formula & space group & system & functional & remark & result \\
\hline
NbN & P$\bar{6}$m2 & ruthenium interstitial & PBEsol on r2SCAN geometries & not checked against measurements & solution energy of Ru relative to bulk Ru 10.48 eV \\
parallel HfS$_{2}$ (top)/GaS (bottom) heterobilayer switched from AbbA BcA to AbbA CaB stacking by interlayer sliding & - & sites lettered from the bottom, anions in capitals, strained to a common lattice & HSE06-D3(BJ) on r2SCAN+rVV10 geometries & not checked against measurements & shift in the vacuum electrostatic potential step, Δ(V$_{above}$ − V$_{below}$) 35.8 mV; switchable 2D polarisation (half the magnitude of the change in vertical dipole per unit area) 0.159 pC/m \\
NiAl & Pm-3m & in biaxial tension in (110), equal strains in the plane, free along its normal & r2SCAN meta-GGA & - & lowest phonon frequency at 10% biaxial strain (small-supercell wavevectors, translational modes excluded, negative if imaginary) 0.52 THz \\
I substituting for S in free-standing monolayer 2H-MoS$_{2}$ & - & - & HSE06 hybrid DFT & such sites, shapes and spins missed their lab check & net magnetic moment from spin at q = -1 2 μB; distance from I to the nearest Mo atom, charge state q = -1 2.96 angstrom; Bader partial charge on the I atom, cell charge -1 -0.30 e \\
single Cu adatom at an A step (with a square microfacet) of Ir(111) & - & - & transition-state theory on PBEsol with r2SCAN+rVV10's prefactor & the same calculation in r2SCAN+rVV10 missed its lab check on barriers & rate constant k(25 °C) per path for descent of the step by hopping 4.3e+08 s⁻¹; rate constant k(100 °C) per path for descent of the step by hopping 2.4e+09 s⁻¹; rate constant k(250 °C) per path for descent of the step by hopping 1.7e+10 s⁻¹; rate constant k(400 °C) per path for descent of the step by hopping 5e+10 s⁻¹ \\
the reaction SiHOCH(CH2N(CH3)2)(CH3)* → dmap* + SiH* on Ni(111) & - & dmap: 1-dimethylamino-2-propoxide & rev-vdW-DF2 & - & TS O···Si distance (bond cleavage) 2.38 angstrom; magnitude of the TS imaginary frequency with the slab atoms held fixed 158 cm⁻¹; net charge on the adsorbate at the saddle point (Bader partitioning) 0.14 e; ZPVE correction to the forward barrier height -0.03 eV \\
phi-AgIn$_{2}$ & - & - & r2SCAN + Boltzmann transport with electron-phonon scattering & this method missed its lab check on Hall coefficients for a constant mean free path & initial slope dρ_H/dB of the ordinary Hall resistivity for B ∥ a at 295 K (negative if electron-like) -0.600 ×10⁻¹⁰ m³/C; low-field ordinary R$_{H}$ (295 K, H ∥ c) -0.924 ×10⁻¹⁰ m³/C; directionally averaged low-field Hall coefficient R$_{0}$ at T = 295 K -0.708 ×10⁻¹⁰ m³/C; phonon-limited μ$_{H}$ at 295 K (from directional averages) 5.5 cm² V⁻¹ s⁻¹ \\
Pd$_{5}$AgP & P4/mmm & - & r2SCAN + Boltzmann transport & this method missed its lab check & ρ$_{ph}$ along the a axis at 673 K 21.5 μΩ-cm; ρ$_{c}$(673 K), phonon-limited 25.6 μΩ-cm; orientationally averaged phonon-limited resistivity at 673 K 22.7 μΩ-cm \\
gas-phase dissociation InH2Me⁺ → InH2 + CH3⁺ & - & - & ωB97M-V//ωB97X-D3(BJ) & not checked against measurements & dissociation energy D_0 3.77 eV \\
O$_{3}$(ads) on clean Ti(0001) & - & coverage 0.84 per nm², reacted: split into 3 × O (on Ti), 2 O-O bonds opened & vdW-DF2 & - & shortest bond length between an O atom of the adsorbate and an Ti atom of the surface 1.95 angstrom \\
thermal atomic layer deposition of Ru on Ru(0001) using CpRu(CO)2Et and H$_{2}$ & - & doses: 10 Pa for 2 s then 100 Pa for 10 s, with 5 s purges & a mean-field microkinetic model on r2SCAN+rVV10//rev-vdW-DF2 (worse than guessing on published processes) & this model missed its lab check; the model has no sink for the precursor's carbon, so any that stays limits growth; no growth of Ru, with solid C favoured; that may be false, as this functional puts deposition too far uphill; not yet steady & net Ru growth per cycle at 100 °C 0.00 atoms/nm² \\
gas-phase conversion of AlCl₃ to Al(SiH₃)Cl₂ via silylation by SiH₄ with release of HCl & - & - & ωB97X-D3(BJ) & - & ΔS‡(298 K, 1 bar) relative to separated reactants on the singlet surface -122.1 J/(mol K); ZPE contribution to ΔH‡ relative to the separated reactants on the singlet surface -4.3 kJ mol⁻¹ \\
dissociation of adsorbed OC(O)C(O)O into 2 adsorbed CO$_{2}$ on Cu(111) & - & - & optB88-vdW//rev-vdW-DF2 & not checked against measurements & surface reaction energy ΔE, each adsorbate in its own cell -0.90 eV \\
amorphous InGaZnO4 (cooled at 270 K/ps) & - & O atom (bonded to 1 In, 1 Ga and 2 Zn at 1.89 to 2.36 Å), defect-free, quenched sample 1 & r2SCAN meta-GGA & such values missed their lab check; a learned potential made the glass & ¹⁷O NMR quadrupolar coupling parameter C_Q -2.38 MHz; asymmetry parameter η of the electric field gradient tensor 0.60 \\
bimolecular gas-phase exchange PtF₆ + AlCl₃ → PtClF₅ + AlCl₂F & - & - & ωB97X-D3(BJ) & - & ΔS$_{r}$(T = 298 K, P = 1 bar) 25.9 J/(mol K); ZPE contribution to the enthalpy of reaction -1.5 kJ mol⁻¹ \\
gaseous HNO3 & - & name: nitric acid & binary-encounter-Bethe (BEB) theory on Hartree-Fock orbitals with an ωB97M-V threshold & not checked against measurements & E(σ$_{max}$) for electron-impact ionization 108 eV \\